First-principles data

[LAK on r2SCAN geometries] low-density a-InGaZnO4 (ρ = 5.53 g/cm³), Zn atom (with a share of the trapped electrons; neighbours O at 1.84, 2.06 and 2.11 Å; nearest metal In at 2.43 Å; 3.86 Å from the defect) at an O vacancy holding one H (charge -1; as H on metal; the missing O was bonded to 3 In and 1 Ga; nearest metals Ga at 1.9 Å, In at 2.6 Å, In at 2.7 Å, In at 3.1 Å and Ga at 3.2 Å) (remark: such values missed their lab check; a learned potential made the glass; metals trap two of the electrons, and in HSE06 such forms are almost never as stable as charge +1; includes a lasting rearrangement of the glass): quadrupole coupling C_Q of ⁶⁷Zn = -31.2 MHz, field-gradient asymmetry η = 0.37